Simulation summary

compound; symmetry; system; theory; result
Ta3W2; C2/m, #12; -; HSE06 hybrid DFT; lowest zone-center optical phonon frequency (negative if imaginary) 108.0 cm^-1
B2FeMn3; Fmm2, #42; (001) biaxial strain, ε = +2%; r2SCAN meta-GGA; lowest zone-center optical phonon frequency (negative if imaginary) 242.9 cm^-1
Fe2GaTa; Fm-3m, #225; -; MACE-MPA-0 (machine-learned potential); lowest zone-center optical phonon frequency (negative if imaginary) 180.8 cm^-1
CdHgZn2S4; Cm; at 2 GPa; HSE06 hybrid DFT; lowest zone-center optical phonon frequency (negative if imaginary) 30.22 cm^-1
half-Heusler GeIrTa; -; (110) biaxial strain, ε = -1%; DFT (PBEsol); "lowest zone-center optical phonon frequency (negative if imaginary) 180.4 cm^-1; ε_∞ (isotropic average) 18.33; direction-averaged n(0) 4.282"
AlGa6N7; R3m, #160; -; r2SCAN meta-GGA; "lowest zone-center optical phonon frequency (negative if imaginary) 69.33 cm^-1; directionally averaged lattice thermal conductivity κ_L at room temperature 128.6 W/(m·K); lattice thermal conductivity κ_⊥ (normal to c) at room temperature 146.3 W/(m·K); κ_ph ∥ c at room temperature 93.05 W/(m·K); lattice thermal conductivity (κ_xx + κ_yy + κ_zz)/3 at room temperature with one isotope per element 150.8 W/(m·K)"
Ba2LaNbO6; I4/m, #87; ε_[100] = -0.8%, uniaxial; PET-OMAD-S (machine-learned potential); lowest zone-center optical phonon frequency (negative if imaginary) -72.58 cm^-1
rhombohedral BiFeO3; R3c, #161; (0001) biaxial strain, ε = -2%; PBEsol0; lowest zone-center optical phonon frequency (negative if imaginary) 89.06 cm^-1